DFT results

gaseous OsMe3⁻, singlet, anion of: trimethylosmium by ωB97M-V//ωB97X-D3(BJ) => triplet energy relative to the singlet (without ZPE) 0.17 eV
aqueous [Ge(C3H2O4)(OH)3(H2O)]⁻, distorted octahedral, singlet, ligand bound by 2 carboxyl O; ligand, in any protonation state: malonate by B3LYP-D4/C-PCM with no outer waters => maximum harmonic frequency ω_max 3822 1/cm